Formula  Symmetry  System  Theory  Remark  Result
Pb2ZrTiO6  R3m  Al on Zr's site  HSE06  the host's gap is unsure; not checked against measurements  transition level above valence band (+3/-1) 0.44 eV; transition level below conduction band (+3/-1) 3.49 eV
the reaction CH2* → CH* + H* on Ir(111) precovered with 7.8 CH per nm²  -  1.03 nm² cell  RPBE//rev-vdW-DF2  the clean surface's value is doubtful  energy of the transition state less that on the clean surface, both relative to the gas 0.59 eV